Simulation summary

Crystal  Symmetry  Case  Theory  Remark  Result
(100)-oriented IrTiO₄ surface  Cmmm  9.5 Å film  MACE-MPA-0 (machine-learned potential)  -  γ_surf 1.1 J m⁻²
(112̄0)-oriented LaSr surface  P6̄m2  15.4 Å film  SevenNet-0 (machine-learned potential)  -  γ_surf 0.1 J m⁻²
Li4Ta3NbO12  R3  -  MACE-MPA-0 (machine-learned potential)  -  bulk modulus B 113 GPa
Bi₂LaLi₃  -  thin film exposing the (101̄0) face, about 12 Å thick, with In for the outermost Li  LDA (VWN)  -  electronic density of states near the Fermi level (within about 0.2 eV) 0.357 states/eV per atom
ZnCdTe₂  R3m  Sb dopant on a Zn site, 1 in 7  PBE  doubtful  substitution energy E_sub 2.2 eV
Li3PSe4  I-42m  -  LDA  -  one-third of the trace of the high-frequency dielectric tensor 5.582; orientationally averaged refractive index in the long-wavelength limit 2.363
InAl₅P₂As₃Sb  Cm  -  PBE  doubtful  electron effective mass 0.33 m0
Ti₂C  C2/m  -  PBE  -  lattice parameter a 5.342 Å; unit-cell parameter b 3.082 Å; c 5.147 Å
BiPt₂La₂Sb  P4̄m2  -  r2SCAN  -  highest zone-center phonon frequency of the computed cell 162.6 cm^-1; ΔH_mix relative to LaPtBi (F4̄3m) and LaPtSb (F4̄3m) 0.536 meV per atom
(001)-oriented GeSi₂N₄ surface  P2₁/m  13.6 Å film  HSE06  -  conduction band minimum below the vacuum level 4.0 eV
Ru₂B₃  P6₃/mmc  neutral Ru vacancy, 40-atom cell, B-rich  LDA  -  ΔE_f 3.1 eV
AlGa₂In₃P₆  P3m1  -  PET-MAD-S 1.6 (machine-learned potential)  -  bulk modulus B 71 GPa
WMoO6  Pm  sheet, 2 layers  HSE06@PBE  -  calculated min. direct gap 3.317 eV
(110)-oriented Ni₄PtFe₅ surface  Pmmm  6.3 Å film  PBE  -  net magnetic moment μ 1.7 Bohr magnetons per atom
Ni₂FeMn  I4̄m2  Cu dopant on a Mn site, 20% Cu  LDA  doubtful: the cell may not be fully relaxed  lattice parameter a 3.453 Å; c 6.868 Å; mean dopant-site bond length (CN = 12) 2.456 Å; per-atom volume change ΔV/V_0 3.303 %
ZnCu₂  I4/mmm  neutral O interstitial, 27-atom cell  PBEsol  -  max. displacement of host atoms 0.223 Å